{"compound": "BaAg₂ZrS₄", "space_group": "No. 23", "system": "calculated at 300 K", "method": "r2SCAN+rVV10", "cubic anharmonic force as a percentage of the harmonic force at classical thermal displacements": 21, "Γ_4ph as a percentage of Γ_total for heat-carrying phonons": 23, "wave-like tunneling share of κL in percent": 23}
{"compound": "Y2SiO5", "space_group": "P21/c", "system": "at 600 K", "method": "DFT (r2SCAN)", "cubic anharmonic force as a percentage of the harmonic force at classical thermal displacements": 18, "Γ_4ph as a percentage of Γ_total for heat-carrying phonons": 15, "wave-like tunneling share of κL in percent": 47}
{"compound": "Bi₄SnTe₇", "space_group": "No. 164", "system": "calculated at 300 K", "method": "r2SCAN+rVV10", "cubic anharmonic force as a percentage of the harmonic force at classical thermal displacements": 22, "Γ_4ph as a percentage of Γ_total for heat-carrying phonons": 8, "wave-like tunneling share of κL in percent": 14}
{"compound": "ScIn₃S₆", "space_group": "No. 146", "system": "calculated at 600 K", "method": "DFT (r2SCAN)", "cubic anharmonic force as a percentage of the harmonic force at classical thermal displacements": 27, "Γ_4ph as a percentage of Γ_total for heat-carrying phonons": 13, "wave-like tunneling share of κL in percent": 23}
{"compound": "Ba₃MgUS₆", "space_group": "No. 167", "system": "calculated at 300 K", "method": "r2SCAN+rVV10", "cubic anharmonic force as a percentage of the harmonic force at classical thermal displacements": 17, "Γ_4ph as a percentage of Γ_total for heat-carrying phonons": 4, "wave-like tunneling share of κL in percent": 11}
{"compound": "CaBi₂O₆", "space_group": "No. 162", "system": "calculated at 600 K", "method": "DFT (r2SCAN)", "cubic anharmonic force as a percentage of the harmonic force at classical thermal displacements": 21, "Γ_4ph as a percentage of Γ_total for heat-carrying phonons": 8, "wave-like tunneling share of κL in percent": 9}
{"compound": "NaNd₃GeS₇", "space_group": "No. 173", "system": "calculated at 600 K", "method": "DFT (r2SCAN)", "cubic anharmonic force as a percentage of the harmonic force at classical thermal displacements": 24, "Γ_4ph as a percentage of Γ_total for heat-carrying phonons": 8, "wave-like tunneling share of κL in percent": 23}
{"compound": "BaSm₂NiO₅", "space_group": "No. 71", "system": "calculated at 300 K", "method": "r2SCAN+U", "cubic anharmonic force as a percentage of the harmonic force at classical thermal displacements": 15, "Γ_4ph as a percentage of Γ_total for heat-carrying phonons": 17, "wave-like tunneling share of κL in percent": 15}
{"compound": "NiSeO2", "space_group": "P1", "system": "at 600 K", "method": "r2SCAN+U", "cubic anharmonic force as a percentage of the harmonic force at classical thermal displacements": 26, "Γ_4ph as a percentage of Γ_total for heat-carrying phonons": 19, "wave-like tunneling share of κL in percent": 17}
{"compound": "PbAs₂O₆", "space_group": "No. 162", "system": "calculated at 600 K", "method": "DFT (r2SCAN)", "cubic anharmonic force as a percentage of the harmonic force at classical thermal displacements": 16, "Γ_4ph as a percentage of Γ_total for heat-carrying phonons": 12, "wave-like tunneling share of κL in percent": 10}
{"compound": "Cs₂La₂PaSe₆", "space_group": "No. 12", "system": "calculated at 300 K", "method": "r2SCAN+rVV10", "cubic anharmonic force as a percentage of the harmonic force at classical thermal displacements": 21, "Γ_4ph as a percentage of Γ_total for heat-carrying phonons": 7, "wave-like tunneling share of κL in percent": 8}
{"compound": "Rb₂NaFeF₆", "space_group": "No. 225", "system": "calculated at 300 K", "method": "r2SCAN+U", "cubic anharmonic force as a percentage of the harmonic force at classical thermal displacements": 25, "Γ_4ph as a percentage of Γ_total for heat-carrying phonons": 18, "wave-like tunneling share of κL in percent": 13}
{"compound": "vanadyl trifluoride", "space_group": "No. 7", "system": "calculated at 300 K", "method": "r2SCAN+rVV10", "cubic anharmonic force as a percentage of the harmonic force at classical thermal displacements": 15, "Γ_4ph as a percentage of Γ_total for heat-carrying phonons": 25, "wave-like tunneling share of κL in percent": 19}
{"compound": "gadolinium scandium oxide", "space_group": "No. 62", "system": "calculated at 300 K", "method": "DFT (r2SCAN)", "cubic anharmonic force as a percentage of the harmonic force at classical thermal displacements": 14, "Γ_4ph as a percentage of Γ_total for heat-carrying phonons": 14, "wave-like tunneling share of κL in percent": 11}
{"compound": "ZnCoAl₄O₈", "space_group": "No. 216", "system": "calculated at 600 K", "method": "r2SCAN+U", "cubic anharmonic force as a percentage of the harmonic force at classical thermal displacements": 18, "Γ_4ph as a percentage of Γ_total for heat-carrying phonons": 6, "wave-like tunneling share of κL in percent": 9}
{"compound": "AlWO4", "space_group": "Cmmm", "system": "at 600 K", "method": "r2SCAN+U", "cubic anharmonic force as a percentage of the harmonic force at classical thermal displacements": 19, "Γ_4ph as a percentage of Γ_total for heat-carrying phonons": 9, "wave-like tunneling share of κL in percent": 7}